## Fe_2 on TiN(111):NH, with NH in all sites of the next N layer
r2SCAN+rVV10 results
remark: an idealized termination; this method missed its lab check; reactions weren't searched for, so a lower one may exist
energy of the surface-bond-breaking configuration relative to the lowest-energy intact configuration: -1.34 eV

## molybdenum occupying one tungsten site in a single layer of 2H-WSe2 in vacuum with both in-plane lattice constants expanded by 2%
dielectric-dependent range-separated hybrid r2SCAN results
stable defect charge q (E_F = midgap): 0.00 e
only stable charge state q: 0.00 e

## NbSi2 (niobium disilicide) [P6222], free-standing 0.87 nm diameter [0001] nanowire, 27 atoms per repeat, as Nb9Si18, 300 K, current along the wire
r²SCAN results
remark: not checked against measurements; partly reconstructed from the ideal cut; magnetic here, unlike the bulk, perhaps spuriously; functionals differ widely on its moments; another spin state competes; another spin state is nearly tied, and may conduct very differently; very sensitive to the Fermi level
ballistic conductance G_b: 1.06 G₀
conductance per unit cross-section in the ballistic limit: 0.137 ×10¹⁵ S/m²
ballistic conductance per unit area normalised by its bulk value: 0.406
conductivity relative to bulk at the same constant relaxation time: 0.0931
majority-spin fraction of the ballistic conductance: 73 %

## sinoite (disilicon dinitride oxide), substitutional iron impurity at the silicon site, net spin 3 μB at charge +1 and 4 μB at charge 0
HSE06 results
remark: the spin is unsure; from an extrapolated curve; such values missed their lab check
E(q = +1, R_eq of q = 0) − E(q = +1, R_eq of q = +1): 0.59 eV
Huang–Rhys factor S for relaxation in charge state +1 from the geometry of charge state 0: 8.9

## GaN (gallium(III) nitride), substitutional manganese impurity at the gallium site paired with a gallium vacancy, charge +2, spin 5/2, about Cs symmetry, nucleus: N with 3 Ga at 1.93 to 1.94 Å, 5.13 Å from the atom with the most spin
r2SCAN on HSE06 geometries results
remark: a state with opposed spins is lower; the ground state is unsure
quadrupolar coupling constant C_Q for nitrogen-14: 4.22 MHz
local spin population from Voronoi analysis: 0.851 electrons

## the reaction AlH3(N(CH3)3)* → AlH2(N(CH3)3)* + H* on Mo(110) precovered with 3.6 N(CH3)2 per nm², 1.12 nm² cell
rev-vdW-DF2 results
remark: the layer rearranges into a higher form than its reference, and a lower one may exist
TS Al···H distance (bond cleavage): 2.00 angstrom
imaginary frequency of the transition state (magnitude, rigid slab): 321 cm-1
net QTAIM charge on the adsorbate in the transition state: -0.09 e
zero-point energy correction to the forward activation energy: -0.06 eV

## Q³ α-cristobalite SiO2(101) surface (4.9 SiOH nm⁻²), band of the bend of CH bonded to two C and Ru (the 3rd highest in wavenumber of 3 such; 5 modes per cell) at the reacting site before the step O-Ru(EtCp)* + N2H4 → O-Ru(NHNH2)* + EtCpH (earlier: Ru(EtCp)(dmpd) binds at O-H and loses dmpd as Hdmpd; dmpd = 2,4-dimethylpentadienyl), 1.6 nm² cell
r2SCAN+rVV10 results
remark: not checked against measurements
I_IR per cell (E ⊥ surface): 45 km/mol

## Nb4N3 [I4/mmm], interstitial fluorine, most stable site, F taken from HF with release of H2
RPBE on rescaled r2SCAN geometries results
remark: not checked against measurements; the lowest interstitial has a host atom off its site, which may take a high barrier to reach
solution energy E_sol excluding zero-point energy: 2.04 eV
E_sol incl. r2SCAN ZPE: 1.97 eV

## amorphous In-Ga-Zn-O (In:Ga:Zn = 10:1:1), In atom (bonded to 5 O at 2.01 to 2.33 Å), defect-free, quenched sample 6
HSE06 on r2SCAN geometries results
remark: such values missed their lab check, which had only other elements; a learned potential made the glass
¹¹⁵In quadrupole coupling C_Q (eQV_zz/h): -466 MHz

## amorphous In-Ga-Zn oxide (In:Ga:Zn = 2:3:1), O atom (bonded to 2 Ga and 1 Zn; 3.88 Å from the defect) at interstitial H (charge -1; as a hydroxyl; nearest metals Ga at 2.3 Å, In at 2.7 Å, In at 2.8 Å, In at 3.1 Å and Ga at 3.2 Å)
HSE06 on r2SCAN geometries results
remark: such values missed their lab check; a learned potential made the glass; it may ionize in a larger cell; metals trap two of the electrons, and in HSE06 such forms are almost never as stable as charge +1
C_Q(¹⁷O): 5.48 MHz

## amorphous phase of TiSi2O6, one CO molecule, at one cell's lowest site, centred 3.06 Å from the nearest atom of the undisturbed glass, closest contact C to O 2.88 Å
r2SCAN on r2SCAN+rVV10 geometries results
remark: not checked against measurements; a learned potential made the glass
incorporation energy relative to the isolated gas species (negative if bound): -0.08 eV

## the gas-phase oxidative addition Pt(acac)2 + CH3CH2I → Pt(C2H5)(acac)2I, acac: acetylacetonate
PBE0-D3(BJ)//ωB97X-D3(BJ) results
remark: the same calculation in ωB97M-V missed its lab check on activation energies; backside and radical paths weren't searched
singlet TS enthalpy relative to isolated reactants (T = 298 K): 169.8 kJ/mol

## hydroxylated β-Ga2O3(010) slab with a terminal OH density of 5.8 nm⁻² and a bridging OH density of 5.8 nm⁻², etch step *Ga + *OH + HBr(g) → *Ga-Br + H2O(g) (HBr turning OH into H2O), 1.37 nm² cell
r2SCAN+rVV10 results
remark: the saddle covers only a later part of the step
zero-point correction to the activation barrier (from the start of the path): 0.02 eV
transition-state ZPVE relative to that of the separated reactants: 0.14 eV

## PbZrO3 [Pbam], interstitial Cu, with the pure elements as reservoirs
rev-vdW-DF2 with HSE06 band edges results
remark: a lower state may be missing; not checked against measurements
ΔH_f (E_F = E_VBM + E_g/2): 1.38 eV
q minimizing the formation energy E_f(q) at E_F = E_g/2 above the VBM: 1 e

## diamond-cubic Ge [Fd-3m], Cu on Ge's site, at the measured lattice, charge -1, spin 1, about C3v symmetry
r2SCAN on HSE06 geometries results
remark: the ground state is unsure; probably depends on the cell's size; sensitive to the k-mesh
total copper spin population: 0.28 electrons
total germanium spin population: 1.72 electrons

## β-silicon nitride, substitutional hafnium impurity at the silicon site paired with a substitutional hafnium impurity at the silicon site, in its lowest form at each charge
r²SCAN results
remark: not checked against measurements
trap level E_t − E_v (−2/−1): 4.23 eV
d(E_T − E_V)/dp, -1/-2 level: -6 meV/GPa
pressure coefficient of E_C − ε(-1/-2): 20 meV/GPa

## GaAs (gallium(III) arsenide), arsenic-on-gallium antisite paired with a substitutional beryllium impurity at the gallium site, charge +1, atom: Be with 4 As at 2.27 to 2.34 Å, part of the defect
r²SCAN results
Be Bader charge q (ground state): 1.54 e

## a-InZnO (In:Zn = 1:2), O atom (bonded to 3 In and 1 Zn; 3.14 Å from the defect) at interstitial H (charge -1; as H on metal; nearest metals Zn at 1.6 Å, Zn at 1.8 Å, Zn at 2.5 Å, In at 2.9 Å and Zn at 3.3 Å)
LAK on r2SCAN geometries results
remark: such values missed their lab check; a learned potential made the glass; usually not the lowest form at this charge
C_Q(¹⁷O): -1.91 MHz

## 4H-SiC [P63mc], Cl on C's site next to Sc on Si's site, 4H polytype, charge -2, C1 symmetry
PBEsol at r2SCAN's lattice results
minimum Cl-Si bond distance at the defect site: 2.186 angstrom

## Ti2CN [I41/amd], F trapped at a vacancy of C
RPBE on rescaled r2SCAN geometries results
remark: not checked against measurements; the lowest interstitial has a host atom off its site, which may take a high barrier to reach; in the undisturbed crystal it would dissolve less, bind to vacancies much more strongly and perhaps move faster; the lone vacancy reconstructs, with one N atom moved from its own site to a site of C
log10 of the vacancy concentration per host atom required to trap 50% of the F at 100 °C: -58.8
log10 of the vacancy concentration per host atom required to trap 50% of the F at 400 °C: -32.5
log10 of the vacancy concentration per host atom required to trap 50% of the F at 800 °C: -20.4

## bare α-MoO3(010), ligand transfer O* + POCl3 → O-POCl2* + Cl*, which hands Cl to a top Mo atom (originally bonded to 6 O), 1.29 nm² cell
rev-vdW-DF2//r2SCAN+rVV10 results
remark: not checked against measurements; the slab may be too thin
adsorption energy of the unreacted molecule (negative = exothermic): -0.38 eV
reaction energy relative to the separated reactants: 0.37 eV

## monoclinic hafnia [P21/c], substitutional niobium impurity at the hafnium site, in its lowest form at each charge
r²SCAN results
remark: not checked against measurements
lowest principal elastic dipole moment at charge +1 and E_F = E_v (positive sign: defect expands the lattice): -7.7 eV
P_2 (principal elastic dipole components ordered P_1 ≤ P_2 ≤ P_3, positive = expansive), q = +1, E_F = E_VBM: -3.8 eV
P_1 in the +1 charge state for E_F = E_v (elastic dipole principal values ordered P_1 ≥ P_2 ≥ P_3, positive for dilatation of the crystal): -2.3 eV

## Ta4N5 [I4/m], substitutional titanium impurity at the tantalum site
PBEsol on r2SCAN geometries results
remark: not checked against measurements
heat of solution of titanium (references: bulk Ti and bulk Ta): -1.26 eV

## outward N diffusion step at the IrAl(110) surface terminated by Al and Ir, the most weakly bound atom of an adsorbed layer of 5.9 N atoms/nm² (3 per cell), with the others left on the surface, from its most stable site up to 2.15 Å deep to that on the surface
BEEF-vdW + harmonic transition-state theory on rescaled rev-vdW-DF2 geometries and vibrations results
remark: not checked against measurements; the layer reconstructs the surface, and other reconstructions may be lower; a lower route may have been missed; the saddle leads to a state with another adatom moved
log10 of the rate coefficient in 1/s at 200 °C: 5.9
log10 of the rate coefficient in 1/s at 300 °C: 7.1
log10 of the rate coefficient in 1/s at 400 °C: 8.0

## Ge-Ge bond-breaking attack of HF2⁻(aq) on the Ge(GeH3)(OH)F-GeH3 cluster model of germanium, 3 further explicit waters, etchant at 1 mol/L, associative path
r2SCAN-D4/SMD//B3LYP-D4 results
remark: this method missed its lab check; the change with temperature is unreliable; ωB97M-V's barriers for Ge and SiGe are far above those from measured etch rates
log10 k (Eyring, per bond, k in s⁻¹, 80 °C, 1 M etchant): -6.0

## cluster of 3 aluminum atoms on the bare (001) face of C54 TiSi2, lowest form found, unreacted with the surface
RPBE results
remark: the same calculation in r2SCAN+rVV10 missed its lab check; the thin slab distorts; the surface is metastable, as it has a lower form
energy per metal atom referenced to the bulk phase of the metal: 0.03 eV
mean adsorption energy per atom relative to free atoms (positive = exothermic): 3.13 eV

## clean Si(100)-p(2×2) surface with asymmetric dimers, N atom (in C12H29N3Ta; bonded to C and Ta, and to Si of the surface) of reacted Ta(NtBu)(NEt2)3 (split into C12H29N3Ta (on Si) and C4H10N (on Si)), coverage 0.42 per nm²
HSE06 ΔSCF on r2SCAN+rVV10 geometries results
remark: its lab check passed, but had no case like this; other products may be lower
BE(N 1s) relative to E_vac of the surface prior to adsorption (single-line experimental calibration): 403.07 eV

## 4-atom zinc cluster supported on monolayer PtSe2 in the 1T phase, unreacted with the surface
r2SCAN+rVV10 results
remark: this method missed its lab check; the flat form isn't level
energy of the non-flat (heaped or upright) geometry referenced to the flat-lying geometry: 0.08 eV

## surface reaction Ir(CH2CHCH2)(CO)3_ads → Ir(CH2CHCH)(CO)3_ads + H_ads on single-crystal Ir(100)
optB88-vdW//rev-vdW-DF2 results
remark: this method puts whole depositions too far uphill
reaction energy with each species adsorbed separately: -0.38 eV

## ZrSi2 (zirconium disilicide) [Cmcm], phosphorus hopping between interstitial positions, at rest P takes a site of Si and pushes that atom out, at the highest saddle for diffusion along [100], P next to 5 Si and 2 Zr
r²SCAN results
minimum P-Si distance: 2.17 angstrom
minimum P-Zr distance: 2.64 angstrom
shortest distance from P to any Si site of the undistorted host lattice: 1.67 angstrom
P hop length: 2.08 angstrom

## polar orthorhombic (Pca21) HfO2 with Y on 12.5% of the cation sites and Mo on 6.25% of the cation sites, stress-free, one quasi-random Hf26Y4Mo2O64 cell, uniform polarization reversal through the tetragonal structure
LDA results
remark: the same calculation in r2SCAN+rVV10 missed its lab check; probably an upper bound; real films switch at far lower fields
E_c (intrinsic, max. path slope, forward): 12.8 MV/cm
intrinsic coercive field from the maximum slope of the switching path, backward: 11.3 MV/cm

## ordered Ga0.5Al0.5Sb [P-4m2], substitutional titanium impurity at the aluminum site, an ordered alloy
HSE06 results
remark: this method missed its lab check
q_max (stable charge states): 0.00 e
lower limit of the stable charge states: -1 e